With LAK on r2SCAN geometries, we obtain for an O atom (neighbours Zn at 1.85 Å (which has 3 O), Zn at 1.91 Å (4 O), In at 2.17 Å (5 O); 2.7 Å from the defect) with the most spin in its sphere at interstitial H (charge 0; as H on metal; nearest metals Zn at 1.7 Å, Ga at 2.0 Å, Zn at 3.3 Å, Zn at 3.7 Å and In at 3.7 Å) in a-InGaZnO₄ at a low density of 4.75 g/cm³ (remark: a learned potential made the glass; the structure isn't a minimum in HSE06; this form is never the stable one in HSE06) an isotropic component of the ¹⁷O hyperfine tensor of -46.0 MHz, a ¹⁷O hyperfine principal value (smallest in magnitude) of -6.0 MHz, an intermediate-magnitude ¹⁷O A-tensor principal component of -6.0 MHz and a largest-magnitude principal component of the oxygen-17 hyperfine interaction of -126 MHz.